First-principles data

When AuSn4Sb (space group C2/c) is calculated with PBEsol, the volume per atom is 25.6 Å³ per atom. When B2CrW(100) surface (space group I4_1md) (thickness t = 4.5 Å) is calculated with PBEsol+DMFT, the highest long-lived on-site d-electron moment in the paramagnetic (PM) phase is 1.101 μ_B, the max. instantaneous d moment is 2.297 μ_B and the effective mass enhancement is 1.752. We ran PBEsol+DMFT on Ta2NbSi2 (space group P4/mbm) and found that its highest long-lived on-site d-electron moment in the paramagnetic (PM) phase is 0.106 μ_B, its max. instantaneous d moment is 1.717 μ_B and its effective mass enhancement is 1.047. When Al4In3N8Sc (space group C2) is calculated with HSE06, the calculated largest eigenvalue gap in the neighborhood of the Fermi level is 3.013 eV and the calculated energy gap between occupied and unoccupied states is 3.013 eV. When a neutral Sb vacancy in Au7AgGa2Sb2 (space group I4/mmm) (24-atom cell) is calculated with PBEsol, the average DOS within approximately ±0.4 eV of the Fermi level is 0.367 states/eV per atom. We ran optB86b-vdW on Y6NiSi2 (space group P-62m) and found that its average DOS within approximately ±0.4 eV of the Fermi level is 1.246 states/eV per atom. When the (010) surface of MgCd2Se3 (space group Imm2) (19.2 Å film) is calculated with r2SCAN, the electron affinity χ is 4.35 eV. We ran rVV10 on arsenic at the selenium position (As(Se)) in Sb2Se2Te (space group R-3m) (1 of 14 replaced) and found that its substitution energy is 0.82 eV. When Br2Cl4LuSc (space group C2) is calculated with SCAN (remark: doubtful: it includes the strain energy of another functional's geometry), the ΔH_f is -2.40 eV/atom. We ran HSE06 on Hf6NZr2 (space group Fm-3m) and found that its average DOS within approximately ±0.4 eV of the Fermi level is 0.783 states/eV per atom. We ran HSE06 on CuPtTaZn(110) surface (space group F-43m) (thickness t = 13.0 Å) (remark: doubtful: it includes the strain energy of another functional's geometry) and found that its γ_surf is 2.13 J m⁻². We ran r2SCAN on the (100) surface of Ag2AlBO4 (space group I-4) (9.6 Å film) and found that its γ_surf is 1.51 J m⁻². We ran PET-OMat-S (machine-learned potential) on MoW3Pt8 (space group Immm) and found that its K_0 is 279 GPa. We ran DSH on HfZr3S6Se2 (space group P2/m) and found that its calculated largest eigenvalue gap in the neighborhood of the Fermi level is 1.423 eV and its calculated energy gap between occupied and unoccupied states is 1.423 eV. When a neutral tellurium-on-sulfur antisite defect (Te(S)) (site 2 of 2) in Hf3S2Se3Te (space group Cm) (27 atoms/cell) is calculated with HSE06+D3(BJ), the calculated largest eigenvalue gap in the neighborhood of the Fermi level is 0.571 eV and the calculated energy gap between occupied and unoccupied states is 0.571 eV. When the (100) surface of GaAl3BAs5 (space group Imm2) (5.8 Å film) is calculated with HSE06, the workfunction is 5.28 eV. When ScSeZr(101) surface (space group P4/nmm) (thickness t = 10.4 Å) is calculated with r2SCAN, the nearest-neighbor distance averaged over all atoms is 2.709 Å, the height difference between the highest and lowest nuclei in the film is 9.322 Å and the minimum interatomic distance is 2.639 Å. We ran PBEsol on silver(I) arsenate (space group R3c) and found that its onset of the high-absorption region (α ≥ 10/μm) is 2.223 eV, its reflectance at 589 nm is 19.11 %, its optical constant n at 589 nm is 2.479, its k (589 nm) is 0.395, its optical constant n at 193 nm is 1.799 and its k (193 nm) is 1.237. We ran MS-B86bl on the (11-20) surface of SrBeAsH (space group P3m1) (9.9 Å film) and found that its electron affinity χ is 2.43 eV. We ran PBEsol on Ge6Mo2W(100) surface (space group Fmmm) (thickness t = 7.0 Å) and found that its workfunction is 4.41 eV. When BiNiTe(11-20) surface (space group P3m1) (thickness t = 16.0 Å) is calculated with SG4, the average DOS within approximately ±0.2 eV of the Fermi level is 0.481 states/eV per atom. When the neutral calcium vacancy (V(Ca)) in CaCu2In (space group Pmma) (32 atoms/cell) is calculated with r2SCAN, the mean outward displacement of first-shell atoms from the defect site is -0.100 Å and the maximum atomic displacement in the host lattice is 0.283 Å. When K2PbSeTe(010) surface (space group P2_1/m) (thickness t = 11.3 Å) is calculated with TASK, the electron affinity χ is 1.98 eV. When GeO6Ti2(110) surface (space group C2/c) (thickness t = 7.7 Å) is calculated with r2SCAN, the electron affinity χ is 4.29 eV.